Computed values

When the cesium bismuth chloride CsBiCl6 in #166 is calculated with r2SCAN+rVV10, the average volume per atom is 31 Å³/atom.
When the manganese cobalt nickel germanide Mn3Co5NiGe3 in #44 is calculated with DFT-r2SCAN, the max. atomic moment is 3.34 μ_B, the saturation magnetic polarisation J_s is 1.33 T, the magnitude of the spin polarisation P at the Fermi energy is 97 % and the FM stabilisation energy against the most favourable competing order is 105 meV per magnetic atom.
When the Mg-Zr compound Mg3Zr in #221 is calculated with DFT-r2SCAN, the magnetic moment is 0.0 μB per atom.
We ran DFT-r2SCAN on CaB2C4 in #139 and found that its average volume per atom is 7 Å³/atom.